{"formula": "a 3-atom Ru cluster on bare InP(110)", "case": "lowest form found, including any reaction with the surface", "xc": "rev-vdW-DF2", "remark": "the same calculation in r2SCAN+rVV10 missed its lab check; an atom lies within the surface; it reacts with the surface, and a lower structure may well be missing", "E_b = [n E_adatom/slab − E_cluster/slab − (n − 1) E_slab]/n [eV]": 0.69, "energy per metal atom referenced to the bulk phase of the metal [eV]": 0.67}
{"formula": "reactant complex of the gas-phase ligand exchange Mo(CH2CHCH2)Cp(CO)2 + Al(CH3)2Cl → MoCpCl(CO)2 + Al(CH2CHCH2)(CH3)2", "case": "singlet", "xc": "PBE0-D3(BJ)//ωB97X-D3(BJ)", "remark": "not checked against measurements", "enthalpy at 298 K with respect to the infinitely separated reactants [kJ/mol]": -70.1}
{"formula": "dissociation of adsorbed SiI2 into adsorbed SiI and I on the Co/Si-terminated CoSi2(110) surface", "xc": "harmonic transition-state theory on RPBE//rev-vdW-DF2", "remark": "an adsorbate has partly split", "lg(k_fwd/s⁻¹) at 200 °C": 10.2, "lg(k_fwd/s⁻¹) at 300 °C": 10.6, "lg(k_fwd/s⁻¹) at 400 °C": 10.9}
{"formula": "near-interface oxygen vacancy in a-ZrO2/a-Al2O3", "case": "2.0 Å into the amorphous ZrO2 from interface 1, at a site bonded to 3 Zr", "xc": "HSE06 hybrid DFT", "remark": "one site in one model; a nearby site is lower; a lower state of another sort isn't counted; not converged with the cell's size; this method missed its lab check", "effective U for charge state 0 [eV]": 0.38}
{"formula": "interstitial O near the interface of HfO2/SiO2 on Si(110)", "case": "0.9 Å into the amorphous SiO2 from interface 3, the second interface of SiO2 with HfO2, bonded to 1 Hf + 1 O + 1 Si at charge 0, bonded to 1 Hf + 1 Si at charge -2", "xc": "HSE06 hybrid DFT", "remark": "one site in one model; one charge is only metastable; includes a wider rearrangement of the stack; not converged with the cell's size; this method missed its lab check", "trap energy E_T − E_V for the 0/-2 transition, referenced to the Si valence band [eV]": -0.18, "thermodynamic transition level (0/-2), energy below the conduction band minimum of Si [eV]": 1.31, "ε(0/-2) − E_VBM, a-HfO2 [eV]": 2.41, "(0/-2) charge transition level below the CBM of amorphous HfO2 [eV]": 3.15, "ε(0/-2) − E_VBM, a-SiO2 [eV]": 3.12, "(0/-2) charge transition level below the CBM of amorphous SiO2 [eV]": 4.36}
{"formula": "gaseous Nb(SiMe3)F4", "case": "name: tetrafluoro(trimethylsilyl)niobium", "xc": "binary-encounter-Bethe (BEB) theory on G0W0 levels//ωB97X-D3(BJ)", "remark": "not checked against measurements", "σ_max (total electron-impact ionization) [Å²]": 21.2, "electron kinetic energy at the ionisation cross-section peak (E_peak) [eV]": 86}
{"formula": "bare a-Al2O3", "case": "one impact of a neutral 35 eV Ar atom, incident along the normal, aimed at a point 0.1 Å from the middle of the widest gap between the top atoms, on a line that passes 0.60 Å from O 1.6 Å below the top and 1.78 Å from Al 1.7 Å below the top, slab at 0 K, at the moment of the greatest force on the projectile", "xc": "r2SCAN meta-GGA", "remark": "not checked against measurements; one trajectory, not a mean; a learned potential made the glass", "PE vs. resting slab + distant projectile [eV]": 10.85}
{"formula": "CaO (calcium oxide)", "sg": "No. 225", "case": "in shear on (001) along [110], other stresses relaxed", "xc": "r2SCAN meta-GGA", "interatomic distance of the most elongated Ca-O neighbor pair at 0% applied shear strain [Å]": 2.396, "interatomic distance of the most elongated Ca-O neighbor pair at 1.4% applied shear strain [Å]": 2.396, "interatomic distance of the most elongated Ca-O neighbor pair at 3.5% applied shear strain [Å]": 2.398, "interatomic distance of the most elongated Ca-O neighbor pair at 7% applied shear strain [Å]": 2.405, "interatomic distance of the most elongated Ca-O neighbor pair at 10.5% applied shear strain [Å]": 2.416, "interatomic distance of the most elongated Ca-O neighbor pair at 14% applied shear strain [Å]": 2.432}
{"formula": "diffusion of the pair of substitutional As and a vacancy on Si sites along the (114)[1-10] symmetric tilt grain boundary in C11b WSi2", "xc": "r2SCAN meta-GGA", "remark": "not checked against measurements", "migration energy barrier in the [1-10] direction [eV]": 1.98, "migration energy barrier in the [22-1] direction [eV]": 3.05, "lowest-direction migration energy relative to bulk [eV]": 0.98, "migration barrier in the easiest direction minus the bulk's, plus the segregation energy [eV]": -1.17}
{"formula": "metathesis reaction HfH3F + SiH4 → HfH4 + SiH3F in the gas phase", "xc": "ωB97M-V//ωB97X-D3(BJ)", "remark": "not checked against measurements; the saddle lies below the separated products", "enthalpy of activation at 298 K (singlet pathway, from separated reactants) [kJ/mol]": 103.2}
{"formula": "4H-silicon carbide", "case": "substitutional chlorine impurity at the carbon site adjacent to a substitutional vanadium impurity at the silicon site, on the quasi-cubic site of C and the quasi-cubic site of Si, net spin 3 μB at charge +1 and 2 μB at charge 0", "xc": "DD-r2SCAN", "remark": "the spin is unsure", "offset ΔQ of the potential energy curve minima for charge states +1 and 0 [amu^½ Å]": 1.05, "largest shift in atomic position between the relaxed +1 and 0 charge states [Å]": 0.13}
{"formula": "the gas-phase reaction Os(CO)4 → Os(CO)3 + CO", "xc": "PBE0-D3(BJ)", "relaxed force constant (1/compliance constant) of the scissile bond [N/m]": 250, "sum of Bader atomic charges over the leaving ligand in the reactant [e]": -0.20}